[r2SCAN+rVV10] MgZn2P2 in P-3m1: shear modulus = 45 GPa, Young's modulus = 115 GPa
[r2SCAN+D4] zinc monoarsenide in Pbca, No. 61: shear modulus = 45 GPa, Young's modulus = 114 GPa
[r2SCAN+rVV10] BaBi2Mg2 in P-3m1, No. 164: shear modulus = 25 GPa, Young's modulus = 61 GPa
[DFT (r2SCAN)] γ2-CoZn13: shear modulus = 45 GPa, Young's modulus = 118 GPa
[DFT (r2SCAN)] dicobalt boride in I4/mcm, No. 140: shear modulus = 134 GPa, Young's modulus = 346 GPa
[r2SCAN+rVV10] AgCa3Cu in P21/m, No. 11: shear modulus = 14 GPa, Young's modulus = 36 GPa
[r2SCAN+rVV10] Sc4SbTe4 in I4/m: shear modulus = 36 GPa, Young's modulus = 87 GPa
[DFT (r2SCAN)] Fe2NNb4 in Fd-3m, No. 227: shear modulus = 110 GPa, Young's modulus = 280 GPa
[r2SCAN+rVV10] As16In15Ta in I-43m, No. 217: shear modulus = 27 GPa, Young's modulus = 70 GPa
[r2SCAN+rVV10] IrNaSe2 in R-3m, No. 166: shear modulus = 36 GPa, Young's modulus = 91 GPa
[r2SCAN+U] Ba3MnO5 in I4/mcm, No. 140: shear modulus = 36 GPa, Young's modulus = 95 GPa
[DFT (r2SCAN)] CuMnO3 in P-1, No. 2: shear modulus = 80 GPa, Young's modulus = 208 GPa
[DFT (r2SCAN)] Gd4LiPd2Sb in I4/mcm, No. 140: shear modulus = 24 GPa, Young's modulus = 63 GPa
[r2SCAN+rVV10] Cu2ZrTe3 in C2/m: shear modulus = 26 GPa, Young's modulus = 65 GPa
[r2SCAN+rVV10] Cd8Zn3TcTe12 in P1: shear modulus = 15 GPa, Young's modulus = 40 GPa
[DFT (r2SCAN)] Ca12AgV7O32 in P1: shear modulus = 35 GPa, Young's modulus = 92 GPa